Q: What does RPBE give for a TaSi3C4(11-20) slab (P3m1) (4.7 Å film) (remark: doubtful: it includes the strain energy of another functional's geometry)?
A: The surface energy γ is 2.1 J/m².

Q: What does PBEsol give for a LiRuGa2(110) slab (Fm-3m) (8.6 Å film)?
A: The calculated band gap is 0.0 eV.

Task: estimate the PBE result for a Li2CdSnGe2(11-20) slab (R3m) (4.5 Å film).
Answer: ionization potential 3.7 eV

Task: estimate the PBE0 result for neutral Va_{Ga} (next to 1 N and 3 P) in GaAlNP (P3m1) (under -1% of biaxial strain in the (0001) plane (on the ordered crystal's own axes), 32-atom cell) (remark: doubtful).
Answer: net spin magnetic moment per cell 0.500 μ_B and largest local magnetic moment (spin contribution) 0.068 μ_B